Calculated properties

At the r²SCAN level, HfMoN(110) in P4/nmm, #129 (9.0 Å thick film) shows an average nearest-neighbor distance of 2.185 angstrom, a separation of the film's two opposite outermost atomic planes of 6.828 angstrom and a shortest interatomic distance of 2.122 angstrom.